At the r2SCAN shifted to the HSE06 gap level, Ba5Ga6H2 (space group P-3c1) shows a refractive index extrapolated to infinite wavelength of 3.79, an electronic part of the relative permittivity (εel) of 14.4, a refractive index at 589 nm of 4.19, a birefringence Δn at long wavelengths of 0.073, a 589 nm birefringence of 0.003 and a direct-transition absorption onset at α = 1 × 10⁴ cm⁻¹ of 1.21 eV.
At the r2SCAN meta-GGA level, CdCs2F6Na (space group Fm-3m) shows a partial DOS of Cd 4d states at EF per eV and Cd atom of 1.10 and a partial DOS of F 2p states at EF per eV and F atom of 0.86.
According to r2SCAN+rVV10, CaCl4CsCu (space group P21/m) has a Cu–Cl nearest-neighbor distance of 2.26 Å, a Ca–Cl nearest-neighbor distance of 2.68 Å and a Cs–Cl nearest-neighbor distance of 3.24 Å.
At the r2SCAN meta-GGA level, C3NO2Zr6 (space group C2/m) shows a spectral reflectance R(λ) at 450 nm of 24 %, a spectral reflectance R(λ) at 550 nm of 65 %, a spectral reflectance R(λ) at 633 nm of 75 % and a spectral reflectance R(λ) at 650 nm of 75 %.